[r2SCAN+rVV10] CaCd₂Sb₂ (P3̄m1, no. 164): shear modulus G = 23 GPa, Young's modulus = 60 GPa
[DFT-r2SCAN] Sr3Hg2H4 (I4/mmm): net magnetization = 0.00 μB/atom
[DFT-r2SCAN] L12 TiPd3 (Pm-3m): incompressibility = 199 GPa
[DFT-r2SCAN] NiCu₃Be₄ (Im3̄m, no. 229), (100) face, spin polarization neglected: γ_surf = 2.19 J m⁻²
[Boltzmann equation in the hybrid HSE06] aluminum antimonate (Cmmm, no. 65), temperature: 300: direction-averaged lattice thermal conductivity κ_lat at 300 K from the HSE06 phonon BTE = 43.35 W m⁻¹ K⁻¹, lowest principal lattice thermal conductivity κ_lat at T = 300 K with the HSE06 hybrid functional = 26.2 W m⁻¹ K⁻¹, κL,max/κL,min at 300 K (HSE06, BTE) = 2.23, average phonon linewidth as a percentage of frequency at 300 K from a BTE calculation at the HSE06 level = 0.79 %, off-diagonal fraction κOD/κL at 300 K from phonon Boltzmann transport at the HSE06 level = 0.61 %
[DFT-r2SCAN] Mg₂SeS (P4̄m2, no. 115): lattice thermal conductivity κa at 300 K from r2SCAN BTE calculations = 22.08 W m⁻¹ K⁻¹, b-axis lattice thermal conductivity at 300 K from the Boltzmann transport equation with r2SCAN = 22.08 W m⁻¹ K⁻¹, c-axis lattice thermal conductivity at 300 K from the Boltzmann transport equation with r2SCAN = 17.15 W m⁻¹ K⁻¹, phonon MFP at 50% of cumulative κL at 300 K from the Boltzmann transport equation with r2SCAN = 100.9 nm, average lattice thermal conductivity κL at 300 K without isotope scattering (Boltzmann transport equation, r2SCAN) = 21.88 W m⁻¹ K⁻¹, relative weight of four-phonon processes in the scattering of heat-conducting phonons at 300 K (r2SCAN Boltzmann transport) = 10.3 %
[DFT-HSE06] Ca₂AlSiAs (P6₃mc, no. 186), spin polarization neglected: calculated Eg^dir = 1.28 eV, theoretical density = 2.92 g/cm³
[r2SCANh] ZnTa2O6 (P42/mnm): calculated Eg^dir = 4.31 eV, calculated SOC-corrected band gap = 4.31 eV, theoretical density = 8.47 g/cm³, decomposition energy (negative if stable) = 7 meV atom⁻¹ [experimental value: ZnTa2O6 (Pbcn): band gap 4.36 eV]
[r2SCAN, with independent particles] TiTaRe₂ (P4/mmm, no. 123): film extinction coefficient at 365 nm = 2.72, n (film, λ = 365 nm) = 4.07
[r2SCAN+rVV10] AcTa₂O₆ (P4/mmm, no. 123): E_form = -3.32 eV atom⁻¹
[DFT-r2SCAN] Nb₈Mo₆O₇ (P4/mmm, no. 123): E_form = -1.44 eV atom⁻¹
[r2SCAN+rVV10] TiRuAs (P6̄2m, no. 189): average volume per atom = 14.8 Å³ per atom
[Boltzmann equation in PET-MAD, on a structure that the potential relaxed and DFT didn't] BaAlSiH (P3m1, no. 156), temperature: 300: MLIP-BTE fraction of phonon thermal conductivity arising from intermode tunneling at 300 K = 0.65 %, fractional four-phonon scattering rate Γ4/Γ_tot of heat-carrying phonons at 300 K from the Boltzmann transport equation (BTE) using an ML interatomic potential = 9.9 %, MLIP-BTE mean free path Λ50 at 50% thermal conductivity accumulation at 300 K = 99.6 nm, lattice thermal conductivity along the a axis at 300 K from the Boltzmann transport equation with a machine learning interatomic potential = 11.31 W m⁻¹ K⁻¹, b-axis lattice thermal conductivity at 300 K (machine-learned interatomic potential, phonon BTE) = 11.31 W m⁻¹ K⁻¹, MLIP-based BTE lattice thermal conductivity along c at 300 K = 7.74 W m⁻¹ K⁻¹
[HSE06, with r2SCAN's spin-orbit correction] Sr₂Ga₂O₅ (Ima2, no. 46), wavelength: 248, thickness: 2000, diameter: 80, bias: 5, gap: HSE06, bands: semilocal: calculated photodiode band gap = 3.46 eV
[AMSET (on r2SCAN's bands)] GaCl₂F (Immm, no. 71), wavelength: 193, thickness: 2000, diameter: 80, bias: 5, gap: HSE06, bands: semilocal: μe in the photodiode = 11.7 cm2/V·s, photodiode hole mobility μh = 1.5 cm2/V·s
[DFT-r2SCAN] Cu2BeSiSe4 (I-42m): lattice thermal conductivity κa at 300 K from r2SCAN BTE calculations = 8.59 W m⁻¹ K⁻¹, b-axis lattice thermal conductivity at 300 K from the Boltzmann transport equation with r2SCAN = 8.59 W m⁻¹ K⁻¹, c-axis lattice thermal conductivity at 300 K from the Boltzmann transport equation with r2SCAN = 6.84 W m⁻¹ K⁻¹, phonon MFP at 50% of cumulative κL at 300 K from the Boltzmann transport equation with r2SCAN = 106.1 nm, average lattice thermal conductivity κL at 300 K without isotope scattering (Boltzmann transport equation, r2SCAN) = 8.14 W m⁻¹ K⁻¹, relative weight of four-phonon processes in the scattering of heat-conducting phonons at 300 K (r2SCAN Boltzmann transport) = 13.2 %